r2SCAN on r2SCAN+rVV10 geometries run on clean m-HfO2(-111), surface O atom (bonded to Hf, and to C of the adsorbate; 0.5 Å above the adsorbate-free surface's top heavy atom) beside reacted CF2 (split into CF (on Hf and O) and F (on Hf)), surface coverage 0.76 nm⁻² (remark: other products may be lower) finished: Q_Bader of O (ground state) = -1.25 e, Bader charge on core-ionised O, counting the hole's positive charge = -0.73 e